Calculated properties

1. N(ads) on Mo(110) carrying 1.7 preadsorbed ethylbenzene molecules per square nanometre, 1.75 nm² cell, PhEt: ethylbenzene: rev-vdW-DF2 (remark: the search may have missed a lower arrangement of the layer) net Bader charge on the adsorbate -1.24 e, work function change on adsorption 0.04 eV, highest harmonic wavenumber of the adsorbate 547 cm-1
2. atomic chlorine on the silicon-terminated (112) face of tetragonal WSi₂ precovered with fluorine at 9.6 atoms/nm², in-plane cell area 1.24 nm²: rev-vdW-DF2 (remark: the surface itself rearranges; the layer rearranges into a higher form than its reference, and a lower one may exist; may include a further rebuilding of the surface) net Bader charge on the adsorbate -0.64 e, work function change on adsorption 0.12 eV, highest harmonic wavenumber of the adsorbate 222 cm-1
3. BCl₃ on GaN(101̄0) where each outermost Ga holds one NH₂ and each outermost N holds one H, intact molecule, surface coverage 1.01 nm^-2: r2SCAN+rVV10 net Bader charge on the adsorbate -0.06 e, vacuum level shift on adsorption 1.34 eV
4. CH3 adsorbed on Si-terminated C54-TiSi2(111) precovered with 3.9 (Cp) per nm², in-plane cell area 1.82 nm²: rev-vdW-DF2 (remark: the layer has a lower arrangement that the search missed) net Bader charge on the adsorbate -0.62 e, work function change on adsorption -0.15 eV, highest harmonic wavenumber of the adsorbate 3018 cm-1
5. NHMe2/Nb(110) (bare surface), intact molecule, surface coverage 0.81 nm^-2: r2SCAN+rVV10 net Bader charge on the adsorbate -0.04 e, work function change on adsorption -0.85 eV
6. Al(C2H5)3 adsorbed on Al-terminated RuAl(100) precovered with 2.5 Me-amd per nm², 1.61 nm² cell, Me-amd: N,N'-dimethylacetamidinate: rev-vdW-DF2 net Bader charge on the adsorbate -0.39 e, work function change on adsorption 0.23 eV, highest harmonic wavenumber of the adsorbate 3007 cm-1
7. AlH₂ at Al-terminated ZrAl₃(110) (D0₂₃ phase): rev-vdW-DF2 net Bader charge on the adsorbate -0.62 e, work function change on adsorption (one adsorbate per 1.47 nm²) 0.17 eV, highest harmonic wavenumber of the adsorbate 1836 cm-1
8. Ir(PF₃)₄(ads) on P-precovered Ir(111) with an P areal density of 5.0 × 10^14 cm⁻², in-plane cell area 1.61 nm²: rev-vdW-DF2 net Bader charge on the adsorbate 0.12 e, work function change on adsorption -0.58 eV, highest harmonic wavenumber of the adsorbate 880 cm-1
9. CH₃CH(CH₂)O on Si/Ti-terminated Ti₅Si₃(0001): rev-vdW-DF2 (remark: the program warned about an electronic state; some starts fell apart, so it may be short-lived) net Bader charge on the adsorbate -1.30 e, work function change on adsorption (one adsorbate per 1.44 nm²) -0.61 eV, highest harmonic wavenumber of the adsorbate 3027 cm-1
10. SiH₃Cl on the Si-terminated IrSi(011) surface (axes b < a < c) with a precoverage of 8.9 Cl per nm², in-plane cell area 1.57 nm²: rev-vdW-DF2 net Bader charge on the adsorbate 0.00 e, work function change on adsorption 0.19 eV, highest harmonic wavenumber of the adsorbate 2201 cm-1
11. Rh(100) with adsorbed SiHOC(CF₃)(CHC(CF₃)(O)): rev-vdW-DF2 (remark: some starts fell apart, so it may be short-lived) net Bader charge on the adsorbate -0.28 e, work function change on adsorption (one adsorbate per 1.82 nm²) 0.25 eV, highest harmonic wavenumber of the adsorbate 2988 cm-1
12. Si3H8 adsorbed on Si-terminated NiSi2(111) precovered with 7.8 CO per nm², 1.15 nm² cell: rev-vdW-DF2 (remark: the surface itself rearranges; the layer rearranges into a lower form than its reference; an adsorbed state may be short-lived; the layer has a lower arrangement that the search missed; the layer is metastable) net Bader charge on the adsorbate 0.06 e, work function change on adsorption -0.17 eV, highest harmonic wavenumber of the adsorbate 2184 cm-1
13. AlCl3 adsorbed on Al/Ni-terminated NiAl(110) precovered with 8.5 CO per nm², 0.94 nm² cell: rev-vdW-DF2 net Bader charge on the adsorbate 0.03 e, work function change on adsorption 0.33 eV, highest harmonic wavenumber of the adsorbate 579 cm-1
14. O₂ adsorbed at the a-Si₃N₄ surface with 4.3 nm⁻² F and 4.3 nm⁻² NH, intact molecule, surface coverage 0.86 nm^-2: r2SCAN+rVV10 (remark: one small patch, and a learned potential made the glass; the surface is metastable, as it has a lower form; at best metastable, as a reacted form is lower in r2SCAN+rVV10) net Bader charge on the adsorbate -0.01 e, vacuum level shift on adsorption -0.03 eV, magnitude of the adsorbate's Hirshfeld spin moment 1.97 μB
15. MoO₂Cl₂ on an initially clean (100) surface of TaC, intact molecule, surface coverage 0.78 nm^-2: r2SCAN+rVV10 net Bader charge on the adsorbate -1.55 e, work function change on adsorption 0.67 eV
16. Si₂H₆ on NiSi(111), Ni/Si-terminated, precovered with EtCp at 1.9 nm⁻², in-plane cell area 1.54 nm²: rev-vdW-DF2 net Bader charge on the adsorbate -0.03 e, work function change on adsorption 0.07 eV, highest harmonic wavenumber of the adsorbate 2163 cm-1